Calculated properties

Formula; Case; Theory; Remark; Result
hydrogen-terminated Si(001)-2×1 surface with one phosphorus atom just beneath the reaction site; "reaction Ge2H6(g) + H* → GeH3* + GeH4(g) (exchange with a surface group; the two bonds swap partners) at a surface Si atom, 2.36 nm² cell"; rev-vdW-DF2//r2SCAN+rVV10; "not checked against measurements; a lower path may exist; its electronic state is in doubt"; "Ea from the adsorbed state 1.85 eV; ΔE‡ measured from the infinitely separated reactants 1.52 eV; reverse barrier from the adsorbed products 1.89 eV; maximum uphill energy along the full pathway through desorption, from any state to any later one 1.85 eV"
β-Si3N4(0001) with 6.0 × 10¹⁴ cm⁻² OH and 6.0 × 10¹⁴ cm⁻² NH; reaction O-H* + HfCp2Me2 → O-Hf(C5H5)2Me* + CH4 (HfCp2Me2 = bis(cyclopentadienyl)dimethylhafnium), 1.50 nm² cell; rev-vdW-DF2//r2SCAN+rVV10; "r2SCAN+rVV10 missed its lab check on barriers; the slab has a lower form"; "activation barrier relative to the adsorbed state 0.36 eV; transition-state level, with the zero of energy at the separated reactants -0.22 eV"
hydrogen-covered GaN(000-1); "reaction Ga(CH3)3(g) + H* → Ga(CH3)2* + CH4(g) (exchange with a surface group; the molecule's C atom bonds to the surface group's H atom, and the rest of the molecule stays on the surface) at a surface N atom, H on three top atoms in four, 1.05 nm² cell"; RPBE//r2SCAN+rVV10; not checked against measurements; "Ea from the adsorbed state 1.35 eV; ΔE‡ measured from the infinitely separated reactants 0.92 eV; reverse barrier from the adsorbed products 1.06 eV"
clean InP(110) surface; "reaction PH2C(CH3)3(g) → PHC(CH3)3* + H* (dissociative adsorption; PHC(CH3)3 goes to the In atom and H to the P atom) at two bonded surface atoms (bare In and bare P), 1.47 nm² cell"; HSE06-D3(BJ)//r2SCAN+rVV10; r2SCAN+rVV10 missed its lab check on barriers; "activation energy Ea measured from the adsorbed state 1.40 eV; energy of the activated complex with the isolated reactants taken as zero 0.04 eV; reverse barrier height 1.12 eV"